{"formula": "orthorhombic indium monoiodide", "sg": "Cmcm", "xc": "r2SCANh", "net spin moment [Bohr magnetons per atom]": 0.00}